First-principles data

Crystal, System, Functional, Remark, Result
aqueous-phase scission of the aluminum–oxygen bond in Al(OH)F(H₂O)-OAl(OH)₂(H₂O) (a molecular model for Al₂O₃) by the F⁻ ion, "1 M etchant, 3 more waters treated explicitly, bond from the metal to the incoming group forms first", r²SCAN-D4/SMD//B3LYP-D4, "this method missed its lab check; the change with temperature is unreliable; the metal has fewer neighbors than in many solids, so may react far more easily than its film; the metal may hold too few waters; ωB97M-V's barriers on metals are below measured ones; forms with a further bridge, which can be much lower, were left out", log10(k_Eyring/s⁻¹) per bond at 80 °C with 1 mol/L etchant 8.9
the aqueous cleavage of the Si-C bond of SiF3-CH3 (a cluster model of a low-k organosilicate) by water, "2 further explicit waters, in pure water, associative path", PBE0-D3(BJ)/SMD//B3LYP-D4, this method missed its lab check; the change with temperature is unreliable, log10(k_Eyring/s⁻¹) per bond at 80 °C in pure water -10.9; log10(k_Eyring/s⁻¹) per bond at 160 °C in pure water -8.2